{"compound": "BaSrMgWO6", "space_group": "F-43m", "method": "r²SCAN with the gap of HSE06, with independent particles", "maximum principal index of refraction at λ = 532 nm": 2.12}
{"compound": "SrSiN2", "space_group": "P2_1/c", "method": "r²SCAN with the gap of HSE06, with independent particles", "maximum principal index of refraction at λ = 532 nm": 2.14}
{"compound": "LaAuO3", "space_group": "Pbcm", "method": "r²SCAN with the gap of HSE06, with independent particles", "maximum principal index of refraction at λ = 532 nm": 2.53}
{"compound": "Zn3MoN4", "space_group": "Pmn21", "method": "r²SCAN with the gap of HSE06, with independent particles", "maximum principal index of refraction at λ = 532 nm": 2.88}
{"compound": "ordered Sc0.25Al0.75N", "space_group": "Amm2", "method": "r²SCAN with the gap of HSE06, with independent particles", "maximum principal index of refraction at λ = 532 nm": 2.25}
{"compound": "CuTaO3", "space_group": "C2/m", "method": "r²SCAN with the gap of HSE06, with independent particles", "maximum principal index of refraction at λ = 532 nm": 2.38}
{"compound": "olivine-type Mg2SiSe4", "method": "r²SCAN with the gap of HSE06, with independent particles", "maximum principal index of refraction at λ = 532 nm": 2.58}
{"compound": "Ba3La4O9", "space_group": "R3", "method": "r²SCAN with the gap of HSE06, with independent particles", "maximum principal index of refraction at λ = 532 nm": 1.99}